Calculated properties

* bcc Mo(211) with one adsorbed Ru atom per cell, 146 Å² surface cell: PBEsol + Boltzmann transport (remark: the same calculation in r2SCAN missed its lab check) drift-momentum loss fraction 1 − p on electron scattering (specular = 0) 0.587, resistivity increase due to surface scattering times film thickness, per surface, for thick films, averaged over the direction of current flow 6.54 μΩ cm nm, excess resistivity × film thickness per surface, thick-film limit, for current flow along [1-1-1] 5.92 μΩ cm nm, excess resistivity × film thickness per surface, thick-film limit, for current flow along [01-1] 7.15 μΩ cm nm, diffuse surface scattering cross section per defect 23.3 Å², defect-induced increase in the resistivity-thickness product, scaled to a defect density of 1 nm⁻² 2.60 μΩ cm nm
* (110) face of bcc tungsten carrying 7.9 C atoms/nm² annealed from a random as-deposited configuration, mean of 2 samples, 114 Å² surface cell: PBEsol + Boltzmann transport (remark: the same calculation in r2SCAN missed its lab check) drift-momentum loss fraction 1 − p on electron scattering (specular = 0) 0.729, resistivity increase due to surface scattering times film thickness, per surface, for thick films, averaged over the direction of current flow 9.78 μΩ cm nm, excess resistivity × film thickness per surface, thick-film limit, for current flow along [001] 11.85 μΩ cm nm, excess resistivity × film thickness per surface, thick-film limit, for current flow along [1-10] 7.72 μΩ cm nm
* hcp-Ru(0001) slab with one Ti atom adsorbed per supercell, 101 Å² surface cell: r2SCAN + Boltzmann transport (remark: this method missed its lab check) drift-momentum loss fraction 1 − p on electron scattering (specular = 0) 0.435, surface-scattering contribution to the resistivity–thickness product per surface, thick-film limit 3.11 μΩ cm nm, diffuse surface scattering cross section per defect 40.5 Å², defect-induced increase in the resistivity-thickness product, scaled to a defect density of 1 nm⁻² 2.90 μΩ cm nm
* Al-terminated θ-CuAl2(110) surface with one C adatom per supercell, cut with its top layer 1.35 Å above the next (Al) layer, termination variant 1, 163 Å² surface cell: PBEsol + Boltzmann transport (remark: the same calculation in r2SCAN missed its lab check on pure metals) drift-momentum loss fraction 1 − p on electron scattering (specular = 0) 0.626, resistivity increase due to surface scattering times film thickness, per surface, for thick films, averaged over the direction of current flow 7.81 μΩ cm nm, excess resistivity × film thickness per surface, thick-film limit, for current flow along [001] 7.27 μΩ cm nm, excess resistivity × film thickness per surface, thick-film limit, for current flow along [1-10] 8.36 μΩ cm nm, diffuse surface scattering cross section per defect 40.7 Å², defect-induced increase in the resistivity-thickness product, scaled to a defect density of 1 nm⁻² 5.08 μΩ cm nm
* fcc Rh(111) slab with one Al adsorbate atom per surface supercell, 100 Å² surface cell: LAK + Boltzmann transport (remark: the same calculation in r2SCAN missed its lab check) drift-momentum loss fraction 1 − p on electron scattering (specular = 0) 0.761, surface-scattering contribution to the resistivity–thickness product per surface, thick-film limit 3.94 μΩ cm nm, diffuse surface scattering cross section per defect 10.6 Å², defect-induced increase in the resistivity-thickness product, scaled to a defect density of 1 nm⁻² 0.55 μΩ cm nm
* clean, atomically flat fcc Ir(332), primitive surface cell: PBEsol + spin-orbit coupling + Boltzmann transport (remark: the same calculation in r2SCAN missed its lab check) drift-momentum loss fraction 1 − p on electron scattering (specular = 0) 0.749, resistivity increase due to surface scattering times film thickness, per surface, for thick films, averaged over the direction of current flow 4.87 μΩ cm nm, excess resistivity × film thickness per surface, thick-film limit, for current flow along [1-10] 3.66 μΩ cm nm, excess resistivity × film thickness per surface, thick-film limit, for current flow along [11-3] 6.08 μΩ cm nm, diffuse scattering fraction 1 - p before relaxation (0 for specular scattering) 0.728, dρ/d(1/t) per surface in the thick-film limit for specularity parameter p = 0 6.50 μΩ cm nm
* fcc Cu(100) covered by a random lattice gas of Cu adatoms at 0.75 monolayer coverage, mean of 2 samples, 102 Å² surface cell: PBEsol + Boltzmann transport (remark: the same calculation in r2SCAN missed its lab check) drift-momentum loss fraction 1 − p on electron scattering (specular = 0) 0.433, surface-scattering contribution to the resistivity–thickness product per surface, thick-film limit 4.96 μΩ cm nm
* (010) facet of MnP-type NiSi after random addition of 0.5 ML of native atoms at crystal lattice positions, mean of 2 samples, 114 Å² surface cell: LAK + Boltzmann transport (remark: the same calculation in r2SCAN missed its lab check on pure metals) drift-momentum loss fraction 1 − p on electron scattering (specular = 0) 0.854, resistivity increase due to surface scattering times film thickness, per surface, for thick films, averaged over the direction of current flow 18.57 μΩ cm nm, excess resistivity × film thickness per surface, thick-film limit, for current flow along [100] 14.92 μΩ cm nm, excess resistivity × film thickness per surface, thick-film limit, for current flow along [001] 22.23 μΩ cm nm
* CsCl-type NiAl(110) with one adsorbed Ru atom per cell, 93 Å² surface cell: PBEsol + Boltzmann transport (remark: the same calculation in r2SCAN missed its lab check on pure metals; a lower electronic state was found but not used) drift-momentum loss fraction 1 − p on electron scattering (specular = 0) 0.651, resistivity increase due to surface scattering times film thickness, per surface, for thick films, averaged over the direction of current flow 8.96 μΩ cm nm, excess resistivity × film thickness per surface, thick-film limit, for current flow along [001] 5.82 μΩ cm nm, excess resistivity × film thickness per surface, thick-film limit, for current flow along [1-10] 12.13 μΩ cm nm, diffuse surface scattering cross section per defect 42.6 Å², defect-induced increase in the resistivity-thickness product, scaled to a defect density of 1 nm⁻² 5.86 μΩ cm nm
* fcc Al(111) slab with one Ta adsorbate atom per surface supercell, 111 Å² surface cell: LAK + Boltzmann transport (remark: the same calculation in r2SCAN missed its lab check) drift-momentum loss fraction 1 − p on electron scattering (specular = 0) 0.826, surface-scattering contribution to the resistivity–thickness product per surface, thick-film limit 7.98 μΩ cm nm, diffuse surface scattering cross section per defect 38.5 Å², defect-induced increase in the resistivity-thickness product, scaled to a defect density of 1 nm⁻² 3.72 μΩ cm nm
* CsCl-type IrAl(110) with one adsorbed H atom per cell, 101 Å² surface cell: r2SCAN + Boltzmann transport (remark: this method missed its lab check on pure metals; a wider cell would probably scatter more) drift-momentum loss fraction 1 − p on electron scattering (specular = 0) 0.311, resistivity increase due to surface scattering times film thickness, per surface, for thick films, averaged over the direction of current flow 13.49 μΩ cm nm, excess resistivity × film thickness per surface, thick-film limit, for current flow along [001] 6.49 μΩ cm nm, excess resistivity × film thickness per surface, thick-film limit, for current flow along [1-10] 20.27 μΩ cm nm, diffuse surface scattering cross section per defect 6.3 Å², defect-induced increase in the resistivity-thickness product, scaled to a defect density of 1 nm⁻² 2.75 μΩ cm nm